First-principles data

Q: What does r2SCAN+rVV10 give for LuPd4 (space group I4/m, #87)?
A: The energy of formation is -0.70 eV/atom.

Q: What does PBEsol give for Ca2BiI (space group P4/mmm, #123)?
A: The energy of formation is -1.20 eV/atom.

Q: What does r2SCAN give for BS (space group P6_3/mmc, #194) (remark: doubtful: it includes the strain energy of another functional's geometry)?
A: The energy of formation is 0.95 eV/atom.

Q: What does SevenNet-0 (machine-learned potential) give for CsCN5O2 (space group Cc)?
A: The energy of formation is -0.22 eV/atom.

Q: What does PBEsol give for CrNi2Al (space group Fm-3m, #225)?
A: The energy of formation is -0.24 eV/atom.

Task: estimate the PET-OMat-S (machine-learned potential) result for Ti4Au (space group Fmmm, #69).
Answer: energy of formation -0.20 eV/atom

Task: estimate the PBEsol result for PbHg2SSe2 (space group P3m1, #156).
Answer: energy of formation -0.24 eV/atom

Q: What does PBEsol give for MgPb3SnTe5 (space group R3m, #160) (7% unlike-species pairs, R3m ordering)?
A: The energy of formation is -0.44 eV/atom.